Computed values

With r2SCAN, we obtain for V_Ga near the interface of Al2O3 with the (110) face of In0.5Ga0.5As (9.1 Å into In0.5Ga0.5As from interface 2, lower (110) face of In0.5Ga0.5As against Al2O3, site bonded to 4 As) (remark: one site in one model; a metastable level in HSE06; the same calculation in HSE06 missed its lab check) a thermodynamic charge transition level ε(-1/-2) referenced to the In0.5Ga0.5As valence band maximum of 0.04 eV.
With rev-vdW-DF2, we obtain for nitrogen diffusion from below toward the Ru(10-10) surface (surface coverage of 4.3 N atoms per nm², 3 per supercell, most weakly adsorbed atom going from its most favorable site no deeper than 2.15 Å to its most favorable surface site, the rest left on the surface) (remark: not checked against measurements) an overall activation energy (no ZPE) of 0.05 eV, a zero-point energy (ZPE) contribution to the activation barrier of -0.01 eV and a pre-exponential factor k_0 of the rate coefficient at 300 °C of 6.2e+12 s⁻¹.
With r²SCAN+rVV10, we obtain for a freestanding (110)-oriented rutile GeO2 (P42/mnm) film 6 cation layers thick (2×1 cell, bare, 2 Al on Ge sites and 1 O vacancy per 36 Å² cell, dopants in the middle layers) (remark: not checked against measurements) a mean change on doping in the bond vectors of cation layer 1, counted from the surface, mean of both faces of 0.03 Å, a mean change on doping in the bond vectors of cation layer 2, counted from the surface, mean of both faces of 0.04 Å and a mean change on doping in the bond vectors of cation layer 3, counted from the surface, mean of both faces of 0.26 Å.
Calculations on an O atom (bonded to 3 In and 1 Zn; 2.71 Å from the defect) at an O vacancy holding one H (charge -1; as H on metal; the missing O was bonded to 3 In and 1 Zn; nearest metals In at 2.0 Å, In at 2.1 Å, Zn at 2.4 Å, Zn at 3.2 Å and Zn at 3.2 Å) in amorphous multicomponent oxide with In, Ga and Zn cations in a mole ratio of 2:1:3 with LAK on r²SCAN geometries (remark: such values missed their lab check; a learned potential made the glass; it may ionize in a larger cell; metals trap two of the electrons, and in HSE06 such forms are almost never as stable as charge +1; includes a lasting rearrangement of the glass) yield a ¹⁷O quadrupole coupling constant (C_Q) of 2.38 MHz.
With r²SCAN on HSE06 geometries, we obtain for N on O's site next to N on O's site in monoclinic ZrO2 (P21/c) (charge +1, spin 1/2, on the O site with 3 Zr at a mean 2.09 Å and the O site with 3 Zr at a mean 2.09 Å, about C1 symmetry, nucleus: N with 1 N at 1.35 Å and 3 Zr at 2.21 to 2.22 Å, part of the defect, 1.35 Å from the atom with the most spin) (remark: the sign means little, as η is near 1) a quadrupolar coupling constant C_Q for nitrogen-14 of 3.22 MHz.
With PBEsol on r²SCAN+rVV10 geometries, we obtain for a free-standing (110) film of 6 cation layers cut from rutile (P42/mnm) TiO2 (2×1 cell, bare, doped with 2 La for Ti and 1 O vacancy per 38 Å² cell, dopants in the outermost cation layer) (remark: the same calculation in r2SCAN+rVV10 missed its lab check) a segregation energy relative to the film center (negative if favorable) of -0.254 eV per La.
With r²SCAN on HSE06 geometries, we obtain for the W–Sn complex (W_Hf–Sn_Hf) in monoclinic hafnium oxide (defect charge -1, electron spin 1/2, point symmetry ~C1) (remark: this charge is never the stable one; may be spin-contaminated) a combined contribution of all hafnium atoms to the net spin magnetisation of -0.01 electrons, a combined contribution of all oxygen atoms to the net spin magnetisation of -0.03 electrons, a combined contribution of all tin atoms to the net spin magnetisation of -0.35 electrons and a combined contribution of all tungsten atoms to the net spin magnetisation of 1.38 electrons.
With harmonic transition-state theory on optB88-vdW//rev-vdW-DF2, we obtain for the reaction Al(CH3)ClF* → Al(CH3)Cl* + F* on Al/Ru-terminated RuAl(110) (remark: the same calculation in rev-vdW-DF2 missed its lab check on barriers; no saddle was found on the path) a log10 k_fwd (s⁻¹) at 200 °C of 7.3, a log10 k_fwd (s⁻¹) at 300 °C of 8.5, a log10 k_fwd (s⁻¹) at 400 °C of 9.4 and a log10 of the reactive sticking coefficient at 300 °C of 0.0.